The (11-20) surface of ordered SnS0.5Se0.5 [R-3m] (8.3 Å film) was studied in DFT-PBEsol, where its electron affinity equals 3.8 eV.